Computed values

perovskite SrZrO3 with 1 Sc for Zr and 1 F for O in 8 formula units, lowest arrangement found, stress-free, space group P1, pseudocubic axes a ≤ b ≤ c by PBEsol on r2SCAN+rVV10 geometries (remark: not checked against measurements) → mean Born effective charge of Sr along a 2.49 e, mean Born effective charge of Sr along b 2.50 e, mean Born effective charge of Sr along c 2.48 e, mean Born effective charge of Zr along a 5.87 e, mean Born effective charge of Zr along b 5.85 e, mean Born effective charge of Zr along c 5.73 e